Calculated properties

gaseous LaCl (name: lanthanum monochloride) was studied in CCSD(T)//ωB97X-D3(BJ) (remark: not checked against measurements; a ground state's spin is unsure), where its IP_ad equals 5.74 eV, its vertical EA equals 1.00 eV and its EA_ad equals 1.08 eV.